Calculated properties

Formula & Space group & Theory & λ$_{dip}$ (reflectance) [nm] & R$_{min}$ at the reflectivity dip [%] \\
\hline
ScPtZn$_{11}$ & C2/m & r²SCAN & 500 & 53 \\
MgSc$_{2}$Hf$_{3}$N$_{6}$ & C2/m & r²SCAN & 540 & 2 \\
Hf$_{4}$ZnC$_{2}$N & R$\bar{3}$m & r²SCAN & 510 & 43 \\
Zr3Zn3N & Fd-3m & r²SCAN & 440 & 34 \\
NiCuAl & P63/mmc & r²SCAN & 600 & 45 \\
Mg$_{2}$NiAu & P4/mmm & r²SCAN & 540 & 64 \\
Sb$_{2}$Se & C2/m & r²SCAN+rVV10 & 600 & 53 \\
Ni$_{3}$Zn$_{2}$Al$_{8}$ & Cmmm & r²SCAN & 670 & 48 \\